Calculated properties

surface reaction CH₃CH(CH₃)OH* → CH₃CH(CH₂)OH* + H* over Rh(111) at a Me-amd coverage of 2.5 per nm², 1.57 nm² cell, Me-amd: N,N'-dimethylacetamidinate
functional: harmonic transition-state theory on rev-vdW-DF2
remark: this method missed its lab check on clean surfaces' barriers; any barrier to entering the layer is left out; may be too fast, as any rise to the separated fragments isn't counted
log₁₀ of the reaction probability per gas-surface collision at 300 °C, without blocking by the layer: -3.1

surface reaction AlH(CH₃)₂(ads) → Al(CH₃)₂(ads) + H(ads) on Al/Ir-terminated IrAl(110) initially covered with 9.8 F adatoms per nm², 1.02 nm² surface supercell
functional: harmonic transition-state theory on RPBE//rev-vdW-DF2
remark: the layer has a lower arrangement that the search missed; the saddle has no imaginary mode on a rigid slab; the surface itself rearranges; the layer rearranges into a higher form than its reference, and a lower one may exist; the search may have missed a lower arrangement of the layer; may include a further rebuilding of the surface
log₁₀ of the reaction probability per gas-surface collision at 300 °C, without blocking by the layer: 0.0

formation of Ni(CH₂CHCH₂)(CH₂CHCH)* and H* from Ni(CH₂CHCH₂)₂* on the Ni/Si-terminated NiSi(111) slab with Ni preadsorbed at an areal density of 7.8 nm⁻², 1.16 nm² surface supercell
functional: harmonic transition-state theory on optB88-vdW//rev-vdW-DF2
remark: the same calculation in rev-vdW-DF2 missed its lab check on clean surfaces' barriers; the barrier may be far too high, as the path may not begin at the reactant's lowest pose; a lower path, on which other bonds change too, may exist; may be too fast, as any rise to the separated fragments isn't counted
log10 γ at 300 °C, γ = reaction probability per gas-surface collision: 0.0

dissociation of adsorbed HCl into Cl* and H* on Mo(321) at a Cl precoverage of 7.2 nm⁻², 1.11 nm² surface supercell
functional: harmonic transition-state theory on rev-vdW-DF2
remark: this method missed its lab check on clean surfaces' barriers; the saddle has no imaginary mode on a rigid slab; any barrier to entering the layer is left out; the saddle is mainly another motion than the bond's breaking
log₁₀ of the reaction probability per gas-surface collision at 300 °C, without blocking by the layer: -0.3

the reaction BH3* → BH2* + H* on Ru(0001) precovered with 23.6 B per nm², 1.02 nm² cell
functional: harmonic transition-state theory on RPBE//rev-vdW-DF2
remark: the layer has a lower arrangement that the search missed; the saddle has no imaginary mode on a rigid slab; counts from the reactant's rearranged layer; the top may be too high, as its layer is in a higher form than the reactant's; the search may have missed a lower arrangement of the layer
log10 γ at 300 °C, γ = reaction probability per gas-surface collision: 0.0

reaction ScCp2Cl* → ScCpCl* + (Cp)* on Al/Sc-terminated Al3Sc(111) precovered with 5.4 C2H5 per nm², 2.03 nm² surface supercell
functional: harmonic transition-state theory on RPBE//rev-vdW-DF2
remark: the layer rearranges into a higher form than its reference, and a lower one may exist; may be too fast, as any rise to the separated fragments isn't counted; DFT didn't follow the whole path
log₁₀ of the reaction probability per gas-surface collision at 300 °C, without blocking by the layer: -41.8

the reaction H2O2* → 2 OH* on Ir(111) precovered with 1.9 (EtCp) per nm², 1.61 nm² cell
functional: harmonic transition-state theory on RPBE//rev-vdW-DF2
remark: any barrier to entering the layer is left out
log₁₀ of the reaction probability per gas-surface collision at 300 °C, without blocking by the layer: -5.1

SiH₃N(CH₃)₂* dissociation to N(CH₃)₂* and SiH₃* on the Si-terminated NbSi₂(10-12) surface at a precoverage of 5.2 I nm⁻², 1.53 nm² surface supercell
functional: harmonic transition-state theory on r2SCAN+rVV10//rev-vdW-DF2
remark: the same calculation in rev-vdW-DF2 missed its lab check on clean surfaces' barriers; the layer rearranges into a higher form than its reference, and a lower one may exist; may be too fast, as any rise to the separated fragments isn't counted; further bonds break past the saddle
log₁₀ of the reaction probability per gas-surface collision at 300 °C, without blocking by the layer: -13.9